Computed values

Within a mean-field microkinetic model on rev-vdW-DF2 (worse than guessing on published processes), TaCl5/N2H4 thermal ALD of TaN on N-terminated ε-TaN(10-11) (doses: 10 Pa for 2 s then 100 Pa for 10 s, with 5 s purges) (remark: this model missed its lab check; the model lacks some of a nitride's states, so a lack of growth may be false; by-products leave only because the model's crowding weakens their binding; self-limited growth; the amount may depend on the film's assumed reach) is found to have a net N growth per cycle (300 °C) of 0.32 atoms/nm², a net Ta growth per cycle (300 °C) of 0.27 atoms/nm², a net N growth per cycle (400 °C) of 0.58 atoms/nm² and a net Ta growth per cycle (400 °C) of 0.52 atoms/nm².